Ca2Au4Ga3Sn in C222, zinc substituting for gold (Zn_Au) (site 3 of 3), 1 in 12
functional: SevenNet-l3i5 (machine-learned potential)
energy of substitution: 0.53 eV

Co2HfSi2 in I4/mmm, antimony substituting for silicon (Sb_Si), 1 in 10
functional: hybrid DFT (HSE06)
energy of substitution: 2.40 eV